{"compound": "amorphous InGaZnO4 with a low mass density of 5.53 g cm⁻³", "system": "In atom (bonded to 6 O at 2.06 to 2.43 Å), defect-free, quenched sample 3", "method": "HSE06 on r²SCAN geometries", "remark": "such values missed their lab check, which had only other elements; a learned potential made the glass", "¹¹⁵In NQCC (C_Q) [MHz]": -208}
{"compound": "amorphous In2O3", "system": "In atom (bonded to 7 O; to 6 O without the defect; 2.79 Å from the defect) at interstitial H (charge -1; as a hydroxyl; nearest metals In at 2.4 Å, In at 2.5 Å, In at 2.6 Å, In at 2.8 Å and In at 3.1 Å)", "method": "LAK on r²SCAN geometries", "remark": "such values missed their lab check, which had only other elements; a learned potential made the glass; the structure isn't a minimum in HSE06; metals trap two of the electrons, and in HSE06 such forms are almost never as stable as charge +1; includes a lasting rearrangement of the glass; the sign means little, as η is near 1", "¹¹⁵In NQCC (C_Q) [MHz]": 98}
{"compound": "amorphous In-Ga-Zn-O (In:Ga:Zn = 4:2:3)", "system": "In atom (bonded to 6 O; 3.34 Å from the defect) at interstitial H (charge +1; as a hydroxyl; nearest metals Zn at 2.5 Å, In at 2.6 Å, Ga at 2.6 Å, In at 3.3 Å and Ga at 3.4 Å)", "method": "r2SCAN meta-GGA", "remark": "such values missed their lab check, which had only other elements; a learned potential made the glass; includes a lasting rearrangement of the glass", "¹¹⁵In NQCC (C_Q) [MHz]": -207, "η (EFG)": 0.77}